First-principles data

HfGe2N4 (space group R3m), neutral Hf vacancy (6-fold site), 28-atom cell / DFT (PBEsol) / total magnetic moment per cell: 4 μB / maximum atom-resolved spin moment: 0.222 μB
Cd6SSe5 (space group R3), Ag substituting for Cd (site 2 of 4), 16.7% Ag / DFT (PBEsol) / theoretical largest gap near E$_F$: 0.448 eV / theoretical E$_{gap}$ (HOMO-LUMO): 0.000 eV
In2Te5 (space group Cmc21), sheet, 1 layer / PBEsol+D3 / E$_{vac}$ − E$_{VBM}$: 5.0 eV
TiWAl$_4$ (space group Amm2) / DFT (PBEsol) / density of states N(E) averaged over approximately E$_F$ ± 0.2 eV: 0.604 states/eV per atom
RhRu$_2$(10$\bar{1}$1) surface (space group P$\bar{3}$m1), 11.0 Å slab / DFT (PBE) / average nearest-neighbor distance: 2.606 Å / film thickness (nucleus to nucleus): 9.943 Å / shortest interatomic distance d$_{min}$: 2.552 Å
Hf$_3$SnO$_8$ (space group Fmm2) / r2SCAN meta-GGA (remark: doubtful: the cell's symmetry or starting geometry may have kept it from a lower structure) / volume per atom: 11 Å3/atom
C54 TiSi$_2$(010) surface, 6.1 Å slab / DFT (PBE) (remark: doubtful: it includes the strain energy of another functional's geometry) / γ$_{surf}$: 1.9 J/m^2
ZrSnS$_2$Se$_2$ (space group P2/m) / PBE+D3(BJ) (remark: doubtful) / density of states N(E) averaged over approximately E$_F$ ± 0.4 eV: 0.173 states/eV per atom
corundum-type Ga$_2$O$_3$(0001) surface, 4.5 Å slab / DFT (PBE) / γ$_{surf}$: 1.0 J/m^2
Ga$_4$Al$_3$Zn (space group Cm) / DFT (PBE) / volume per atom: 20 Å3/atom
AlAs(110) surface, 12.2 Å slab / DFT-LDA / E$_{vac}$ − E$_{VBM}$: 5.5 eV [experimental value: AlAs (F-43m): ionisation energy 6 eV]
Pt$_3$Pd$_2$(10$\bar{1}$1) surface (space group R$\bar{3}$m), 9.5 Å slab / EAM (force field) / γ$_{surf}$: 2.2 J/m^2
Sc$_3$InGa$_2$N$_6$ (space group P3m1) / PBEsol0 (remark: doubtful: it includes the strain energy of another functional's geometry) / ΔE$_{mix}$ vs. P3m1 ScInN$_2$ and P3m1 ScGaN$_2$: 21.21 meV per atom
Hg2Zn2S3Se (space group P3m1), Cd substituting for Zn (site 1 of 4), 1 in 12 / DFT (PBE) / energy of substitution: 0.1 eV
PdSeS (space group Pca2$_1$) / PET-MAD-S 1.6 (machine-learned potential) / volume per atom: 21 Å3/atom
Ti$_2$N$_2$O (space group Cmc2$_1$) / DFT (PBE) / theoretical band gap: 2.1 eV